Simulation summary

tetragonal Pt3PdIr4 (space group I4/mmm) was studied in PBEsol, where its formation enthalpy equals 0.12 eV/atom.
chalcopyrite MgGeAs2 was studied in r2SCAN-L, where its formation enthalpy equals -0.33 eV/atom.
Within SCAN, rhombohedral CuBa2Si (space group R3m) (remark: doubtful: it includes the strain energy of another functional's geometry) is found to have a formation enthalpy of -0.30 eV/atom.
Within HSE06, SrZrO2S (space group P4mm) (remark: doubtful: it includes the strain energy of another functional's geometry) is found to have a formation enthalpy of -3.01 eV/atom.
Within r2SCAN, cubic PtTiSi (space group F-43m) is found to have a formation enthalpy of -1.06 eV/atom.
Within LDA, trigonal Zr2S3Te (space group P3m1) (remark: doubtful: it includes the strain energy of another functional's geometry) is found to have a formation enthalpy of -1.47 eV/atom.
Within HSE06, tetragonal Zn2NiCoZr2Sc2 (space group I4mm) is found to have a formation enthalpy of -0.27 eV/atom.
monoclinic TlWOI4 (space group C2/m) was studied in r2SCAN+rVV10, where its formation enthalpy equals -0.96 eV/atom.
tetragonal Ga2MgTe4 (space group P-42m) was studied in PBEsol, where its formation enthalpy equals -0.41 eV/atom.
rhombohedral In4P3As (space group R-3m) was studied in SCAN+rVV10, where its formation enthalpy equals -0.06 eV/atom.
Within HSE06, monoclinic BiSc6Sb2S3 (space group C2/m) is found to have a formation enthalpy of -1.47 eV/atom.
Within PBEsol, rhombohedral Ru2O3 (space group R-3c) is found to have a formation enthalpy of -0.79 eV/atom.
Within PBEsol, orthorhombic In2AlGaSbAs3 (space group Pmm2) is found to have a formation enthalpy of -0.22 eV/atom.
Within r2SCAN, tetragonal SnAgCuBeTe4 (space group I-4) is found to have a formation enthalpy of -0.24 eV/atom.
tetragonal Hg2CdZnS4 (space group I-4) was studied in PBEsol, where its formation enthalpy equals -0.46 eV/atom.
tetragonal GaAgZr2 (space group P4/mmm) was studied in AM05, where its formation enthalpy equals -0.36 eV/atom.
rhombohedral Na3K3SbAs2H3 (space group R3) was studied in PBEsol, where its formation enthalpy equals -0.31 eV/atom.
Within rev-vdW-DF2, trigonal Rh9TiZr2 (space group P-3m1) (remark: doubtful: it includes the strain energy of another functional's geometry) is found to have a formation enthalpy of -0.67 eV/atom.
Within PBEsol, cubic HgCs2Te (space group Fm-3m) is found to have a formation enthalpy of -0.75 eV/atom.
Within r2SCAN+SOC, tetragonal Pt2YMg (space group P4/mmm) is found to have a formation enthalpy of -1.03 eV/atom.
Within PBEsol, orthorhombic Al2GaCuLa (space group Imm2) is found to have a formation enthalpy of -0.50 eV/atom.
Within PBEsol, HgZn3Te2S2 (space group Cm) is found to have a formation enthalpy of -0.42 eV/atom.
monoclinic ZnMg3Hg2S6 (space group Cm) was studied in LDA (remark: doubtful: it includes the strain energy of another functional's geometry), where its formation enthalpy equals -0.94 eV/atom.
Within PET-OMAD-S+D3(BJ) (machine-learned potential), monoclinic CdZn2Mg2S5 (space group Cm) is found to have a formation enthalpy of -1.07 eV/atom.
Within PBEsol, tetragonal Cd4ZnSe5 (space group I-4) is found to have a formation enthalpy of -0.59 eV/atom.
Within BEEF-vdW, orthorhombic Al2NiIr2Zr3Mg (space group Amm2) is found to have a formation enthalpy of -0.71 eV/atom.
rhombohedral Sn3S2SeTe3 (space group R3) was studied in HSE06 (remark: doubtful: it includes the strain energy of another functional's geometry), where its formation enthalpy equals -0.13 eV/atom.
Within HSE06, tetragonal TaInO4 (space group I4_1md) is found to have a formation enthalpy of -2.42 eV/atom.
Sn2Ge4Si3C3 (space group P1) was studied in PBEsol (remark: doubtful: it relaxed to a cell whose proportions differ from the given one's by over 8%), where its formation enthalpy equals 0.59 eV/atom.
Within PBEsol, trigonal Cu2LaSrAs2 (space group P-3m1) is found to have a formation enthalpy of -0.89 eV/atom.
Within TM, tetragonal AlPt6Ta (space group P4/mmm) is found to have a formation enthalpy of -0.71 eV/atom.
Within r2SCAN+D3(BJ)-ATM+SOC, LuAlBr4Cl2 (space group C2) is found to have a formation enthalpy of -1.97 eV/atom.